Relaxed structures from a DFT study of these cases:
- S in place of one Si atom in the top plane of the Si-terminated C49-TiSi2(021) surface; axes a < c < b
- S in place of one Si atom 0.3 Å below the Si-terminated C49-TiSi2(021) surface; axes a < c < b
- S in place of one Si atom 5.1 Å below the Si-terminated C49-TiSi2(021) surface; axes a < c < b
- S in place of one Si atom 5.4 Å below the Si-terminated C49-TiSi2(021) surface; axes a < c < b

They can include metastable forms, forms that only their symmetry keeps from distorting, and reference structures, such as a clean host or a free molecule. Many lattices were held, and may come from another functional. Learned potentials proposed many of the starting structures, and made any amorphous part.

A slab (1 S, 47 Si and 24 Ti atoms), relaxed in rev-vdW-DF2 with the first 24 atoms held:
72
Lattice="9.3262 0 0 -3.2944 8.7249 0 0 0 25.3" pbc="T T F"
Si 5.663 0.383 5.5
Si 7.674 3.291 5.5
Si 0.358 6.2 5.5
Si 3.088 2.163 5.871
Si 5.099 5.072 5.871
Si -2.217 7.98 5.871
Ti 8.273 0.728 6.526
Ti 0.958 3.636 6.526
Ti 2.968 6.545 6.526
Ti 5.544 2.615 6.798
Ti -1.771 5.523 6.798
Ti 0.239 8.431 6.798
Si 1.403 1.179 7.454
Si 3.414 4.087 7.454
Si 5.425 6.996 7.454
Si 6.144 0.051 7.824
Si 8.154 2.959 7.824
Si 0.839 5.868 7.824
Si 4.296 1.328 8.66
Si 6.307 4.237 8.66
Si -1.009 7.145 8.66
Si 9.037 0.2 9.031
Si 1.721 3.109 9.031
Si 3.732 6.017 9.031
Ti 6.915 1.665 9.703
Ti -0.4 4.576 9.7
Ti 1.612 7.482 9.702
Ti 2.172 0.646 10.011
Ti 4.189 3.556 10.004
Ti 6.196 6.461 10.007
Si 0.045 2.117 10.632
Si 2.063 5.024 10.633
Si 4.071 7.929 10.641
Si 4.777 0.995 10.985
Si 6.786 3.907 10.983
Si -0.531 6.814 10.983
Si 2.952 2.264 11.864
Si 4.96 5.174 11.868
Si -2.363 8.069 11.88
Si 7.671 1.144 12.226
Si 0.357 4.059 12.218
Si 2.371 6.957 12.233
Ti 5.546 2.618 12.84
Ti -1.774 5.524 12.835
Ti 0.245 8.425 12.835
Ti 0.811 1.587 13.135
Ti 2.836 4.508 13.145
Ti 4.822 7.395 13.187
Si 5.998 0.146 13.801
Si 7.999 3.08 13.792
Si 0.689 5.967 13.804
Si 3.49 1.865 14.186
Si 5.474 4.825 14.215
Si -1.799 7.7 14.213
Si 8.987 0.283 15.032
Si 1.638 3.152 14.973
Si 3.661 6.018 15.193
Si 6.296 2.118 15.433
Si -1.054 5.033 15.461
Si 1.009 7.902 15.478
Ti 2.166 0.672 16.018
Ti 4.146 3.527 15.968
Ti 6.17 6.52 16.049
Ti -0.523 2.566 16.221
Ti 1.408 5.376 16.215
Ti 3.526 8.398 16.245
Si 4.728 1.057 16.999
Si 6.666 3.955 17
Si -0.605 6.883 17.023
Si 1.893 3.083 17.299
Si -0.054 0.355 17.434
S 4.888 7.295 18.009

A slab (1 S, 47 Si and 24 Ti atoms), relaxed in rev-vdW-DF2 with the first 24 atoms held:
72
Lattice="9.3262 0 0 -3.2944 8.7249 0 0 0 25.3" pbc="T T F"
Si 5.663 0.383 5.5
Si 7.674 3.291 5.5
Si 0.358 6.2 5.5
Si 3.088 2.163 5.871
Si 5.099 5.072 5.871
Si -2.217 7.98 5.871
Ti 8.273 0.728 6.526
Ti 0.958 3.636 6.526
Ti 2.968 6.545 6.526
Ti 5.544 2.615 6.798
Ti -1.771 5.523 6.798
Ti 0.239 8.431 6.798
Si 1.403 1.179 7.454
Si 3.414 4.087 7.454
Si 5.425 6.996 7.454
Si 6.144 0.051 7.824
Si 8.154 2.959 7.824
Si 0.839 5.868 7.824
Si 4.296 1.328 8.66
Si 6.307 4.237 8.66
Si -1.009 7.145 8.66
Si 9.037 0.2 9.031
Si 1.721 3.109 9.031
Si 3.732 6.017 9.031
Ti 6.916 1.667 9.702
Ti -0.4 4.575 9.702
Ti 1.611 7.483 9.701
Ti 2.175 0.645 10.007
Ti 4.186 3.555 10.008
Ti 6.196 6.461 10.008
Si 0.05 2.115 10.633
Si 2.059 5.025 10.631
Si 4.069 7.932 10.631
Si 4.78 0.997 10.985
Si 6.787 3.905 10.986
Si -0.528 6.81 10.985
Si 2.959 2.253 11.874
Si 4.966 5.163 11.879
Si -2.346 8.07 11.874
Si 7.672 1.148 12.222
Si 0.353 4.051 12.222
Si 2.363 6.963 12.228
Ti 5.548 2.614 12.845
Ti -1.77 5.519 12.845
Ti 0.245 8.427 12.839
Ti 0.814 1.587 13.139
Ti 2.822 4.486 13.137
Ti 4.843 7.409 13.137
Si 5.993 0.17 13.809
Si 8.001 3.065 13.815
Si 0.674 5.966 13.809
Si 3.497 1.888 14.216
Si 5.499 4.795 14.23
Si -1.815 7.695 14.216
Si 3.579 6.123 14.926
Si 8.949 0.261 14.995
Si 1.633 3.17 14.995
Si 6.276 2.116 15.494
Si -1.046 5.015 15.494
Si 0.968 7.927 15.456
Ti 2.127 0.679 15.997
Ti 4.14 3.603 16.043
Ti 6.134 6.487 16.043
Ti -0.538 2.521 16.245
Ti 1.498 5.437 16.214
Ti 3.484 8.312 16.214
Si 4.695 1.048 17.028
Si -0.606 6.871 17.028
Si 6.708 3.959 17.052
S 3.854 5.933 17.224
Si 9.169 0.137 17.317
Si 1.827 3.007 17.317

A slab (1 S, 47 Si and 24 Ti atoms), relaxed in rev-vdW-DF2 with the first 24 atoms held:
72
Lattice="9.3262 0 0 -3.2944 8.7249 0 0 0 25.3" pbc="T T F"
Si 5.663 0.383 5.5
Si 7.674 3.291 5.5
Si 0.358 6.2 5.5
Si 3.088 2.163 5.871
Si 5.099 5.072 5.871
Si -2.217 7.98 5.871
Ti 8.273 0.728 6.526
Ti 0.958 3.636 6.526
Ti 2.968 6.545 6.526
Ti 5.544 2.615 6.798
Ti -1.771 5.523 6.798
Ti 0.239 8.431 6.798
Si 1.403 1.179 7.454
Si 3.414 4.087 7.454
Si 5.425 6.996 7.454
Si 6.144 0.051 7.824
Si 8.154 2.959 7.824
Si 0.839 5.868 7.824
Si 4.296 1.328 8.66
Si 6.307 4.237 8.66
Si -1.009 7.145 8.66
Si 9.037 0.2 9.031
Si 1.721 3.109 9.031
Si 3.732 6.017 9.031
Ti 6.914 1.669 9.7
Ti -0.404 4.578 9.699
Ti 1.608 7.484 9.7
Ti 2.174 0.646 10.006
Ti 4.184 3.554 10.006
Ti 6.195 6.463 10.009
Si 0.049 2.122 10.634
Si 2.053 5.021 10.634
Si 4.068 7.934 10.629
Si 4.779 0.995 10.983
Si 6.789 3.902 10.986
Si -0.526 6.812 10.986
Si 2.959 2.252 11.88
Si 4.965 5.159 11.874
Si -2.346 8.074 11.874
Si 7.67 1.145 12.215
Si 0.351 4.055 12.231
Si 2.365 6.961 12.215
Ti 5.543 2.608 12.84
Ti -1.763 5.517 12.85
Ti 0.245 8.434 12.84
Ti 0.813 1.593 13.137
Ti 2.818 4.493 13.137
Ti 4.829 7.407 13.131
Si 5.984 0.161 13.81
Si 7.97 3.045 13.831
Si 0.693 6.01 13.831
Si 3.486 1.888 14.239
Si 5.515 4.78 14.212
Si -1.797 7.693 14.212
Si 8.954 0.257 14.982
Si 1.621 3.177 15.025
Si 3.649 6.074 14.982
Si 6.232 2.059 15.482
Si -1.023 5.005 15.451
Si 1.002 7.984 15.482
Ti 2.102 0.694 16.043
Ti 4.114 3.605 16.043
Ti 6.154 6.491 16.003
Ti 3.54 8.298 16.197
Ti -0.563 2.5 16.253
Ti 1.483 5.46 16.253
Si 6.703 3.967 16.996
Si -0.617 6.869 16.996
Si 9.149 0.129 17.313
Si 3.838 5.936 17.314
Si 1.696 3.126 17.429
S 3.437 1.922 17.827

A slab (1 S, 47 Si and 24 Ti atoms), relaxed in rev-vdW-DF2 with the first 24 atoms held:
72
Lattice="9.3262 0 0 -3.2944 8.7249 0 0 0 25.3" pbc="T T F"
Si 5.663 0.383 5.5
Si 7.674 3.291 5.5
Si 0.358 6.2 5.5
Si 3.088 2.163 5.871
Si 5.099 5.072 5.871
Si -2.217 7.98 5.871
Ti 8.273 0.728 6.526
Ti 0.958 3.636 6.526
Ti 2.968 6.545 6.526
Ti 5.544 2.615 6.798
Ti -1.771 5.523 6.798
Ti 0.239 8.431 6.798
Si 1.403 1.179 7.454
Si 3.414 4.087 7.454
Si 5.425 6.996 7.454
Si 6.144 0.051 7.824
Si 8.154 2.959 7.824
Si 0.839 5.868 7.824
Si 4.296 1.328 8.66
Si 6.307 4.237 8.66
Si -1.009 7.145 8.66
Si 9.037 0.2 9.031
Si 1.721 3.109 9.031
Si 3.732 6.017 9.031
Ti 6.913 1.667 9.706
Ti -0.403 4.577 9.703
Ti 1.609 7.486 9.706
Ti 2.172 0.642 10.004
Ti 4.188 3.558 10.004
Ti 6.194 6.464 10.011
Si 0.044 2.115 10.627
Si 2.058 5.028 10.627
Si 4.067 7.934 10.634
Si 4.775 0.997 10.989
Si 6.787 3.905 10.99
Si -0.529 6.813 10.99
Si 2.937 2.268 11.836
Si 4.967 5.16 11.878
Si -2.346 8.072 11.878
Si 7.667 1.148 12.225
Si 0.355 4.053 12.211
Si 2.361 6.963 12.225
Ti -1.771 5.523 12.848
Ti 5.541 2.609 12.854
Ti 0.243 8.436 12.854
Ti 0.812 1.593 13.138
Ti 2.818 4.495 13.138
Ti 4.831 7.406 13.144
Si 5.99 0.157 13.822
Si 8.013 3.07 13.804
Si 0.685 5.961 13.804
Si 3.42 1.934 14.149
Si 5.493 4.796 14.227
Si -1.82 7.708 14.227
Si 8.933 0.263 14.995
Si 1.61 3.185 15.019
Si 3.636 6.091 14.995
Si 6.318 2.121 15.421
Si 0.974 7.882 15.421
Si -1.048 5.023 15.483
Ti 2.174 0.693 16.029
Ti 4.14 3.538 16.029
Ti 6.137 6.503 16.034
Ti -0.541 2.519 16.25
Ti 1.474 5.433 16.25
Ti 3.456 8.356 16.242
S 4.649 1.084 16.952
Si 6.692 3.96 17.024
Si -0.614 6.883 17.024
Si 9.154 0.134 17.31
Si 3.835 5.931 17.311
Si 1.828 3.035 17.352

A slab (1 S, 47 Si and 24 Ti atoms), relaxed in rev-vdW-DF2 with the first 24 atoms held:
72
Lattice="9.3262 0 0 -3.2944 8.7249 0 0 0 25.3" pbc="T T F"
Si 5.663 0.383 5.5
Si 7.674 3.291 5.5
Si 0.358 6.2 5.5
Si 3.088 2.163 5.871
Si 5.099 5.072 5.871
Si -2.217 7.98 5.871
Ti 8.273 0.728 6.526
Ti 0.958 3.636 6.526
Ti 2.968 6.545 6.526
Ti 5.544 2.615 6.798
Ti -1.771 5.523 6.798
Ti 0.239 8.431 6.798
Si 1.403 1.179 7.454
Si 3.414 4.087 7.454
Si 5.425 6.996 7.454
Si 6.144 0.051 7.824
Si 8.154 2.959 7.824
Si 0.839 5.868 7.824
Si 4.296 1.328 8.66
Si 6.307 4.237 8.66
Si -1.009 7.145 8.66
Si 9.037 0.2 9.031
Si 1.721 3.109 9.031
Si 3.732 6.017 9.031
Ti -0.402 4.574 9.704
Ti 1.61 7.486 9.704
Ti 6.931 1.656 9.766
Ti 2.175 0.644 10.018
Ti 4.179 3.558 10.017
Ti 6.198 6.463 10.018
Si 0.095 2.145 10.586
Si 2.057 5.026 10.638
Si 4.059 7.879 10.586
Si 4.731 0.998 10.977
Si 6.77 3.946 10.977
Si -0.514 6.803 10.988
Si 2.939 2.258 11.894
Si 4.957 5.178 11.893
Si -2.311 8.045 11.898
Si 0.347 4.047 12.227
Si 2.369 6.971 12.227
S 7.674 1.142 12.255
Ti 5.596 2.579 12.835
Ti -1.768 5.523 12.854
Ti 0.24 8.428 12.854
Ti 0.75 1.579 13.125
Ti 2.812 4.504 13.137
Ti 4.82 7.466 13.125
Si 0.694 5.968 13.832
Si 5.92 0.11 13.886
Si 8.02 3.147 13.885
Si 3.513 1.882 14.222
Si 5.512 4.774 14.222
Si -1.785 7.682 14.248
Si 8.976 0.242 15.042
Si 1.631 3.162 14.985
Si 3.65 6.082 14.985
Si 6.29 2.099 15.465
Si -1.035 5.038 15.528
Si 0.953 7.914 15.528
Ti 2.117 0.697 16.019
Ti 4.126 3.595 16.009
Ti 6.128 6.499 16.019
Ti -0.534 2.512 16.264
Ti 1.482 5.423 16.264
Ti 3.494 8.338 16.264
Si 4.694 1.087 17.05
Si 6.673 3.95 17.05
Si -0.632 6.884 17.095
Si 1.839 3.028 17.311
Si 3.849 5.935 17.311
Si 9.162 0.114 17.355

A slab (1 S, 47 Si and 24 Ti atoms), relaxed in rev-vdW-DF2 with the first 24 atoms held:
72
Lattice="9.3262 0 0 -3.2944 8.7249 0 0 0 25.3" pbc="T T F"
Si 5.663 0.383 5.5
Si 7.674 3.291 5.5
Si 0.358 6.2 5.5
Si 3.088 2.163 5.871
Si 5.099 5.072 5.871
Si -2.217 7.98 5.871
Ti 8.273 0.728 6.526
Ti 0.958 3.636 6.526
Ti 2.968 6.545 6.526
Ti 5.544 2.615 6.798
Ti -1.771 5.523 6.798
Ti 0.239 8.431 6.798
Si 1.403 1.179 7.454
Si 3.414 4.087 7.454
Si 5.425 6.996 7.454
Si 6.144 0.051 7.824
Si 8.154 2.959 7.824
Si 0.839 5.868 7.824
Si 4.296 1.328 8.66
Si 6.307 4.237 8.66
Si -1.009 7.145 8.66
Si 9.037 0.2 9.031
Si 1.721 3.109 9.031
Si 3.732 6.017 9.031
Ti 6.898 1.678 9.686
Ti -0.395 4.555 9.693
Ti 1.631 7.486 9.693
Ti 2.142 0.616 10.045
Ti 4.188 3.552 10.004
Ti 6.212 6.503 10.045
Si 0.032 2.115 10.611
Si 2.067 5.018 10.63
Si 4.064 7.948 10.611
Si 4.779 0.987 10.984
Si 6.797 3.905 10.984
Si -0.387 6.715 10.989
Si 2.968 2.246 11.867
Si 4.979 5.155 11.867
S -2.232 7.991 11.952
Si 7.671 1.144 12.197
Si 0.368 4.025 12.219
Si 2.396 6.959 12.219
Ti 5.567 2.599 12.831
Ti -1.732 5.544 12.834
Ti 0.233 8.387 12.834
Ti 0.814 1.546 13.088
Ti 2.843 4.482 13.123
Ti 4.873 7.418 13.088
Si 6.031 0.146 13.806
Si 8.026 3.031 13.806
Si 0.742 5.934 13.801
Si 3.525 1.857 14.203
Si 5.54 4.772 14.203
Si -1.51 7.491 14.519
Si 9.087 0.166 14.972
Si 1.662 3.137 14.969
Si 3.684 6.062 14.969
Si 6.315 2.082 15.469
Si -0.997 4.957 15.499
Si 1.041 7.906 15.499
Ti 2.174 0.703 16.044
Ti 4.158 3.573 15.989
Ti 6.142 6.443 16.044
Ti -0.5 2.475 16.226
Ti 1.506 5.406 16.211
Ti 3.539 8.318 16.226
Si 4.729 1.044 17.041
Si 6.726 3.932 17.041
Si -0.604 6.865 17.045
Si 9.174 0.105 17.306
Si 1.864 3.033 17.3
Si 3.853 5.91 17.3
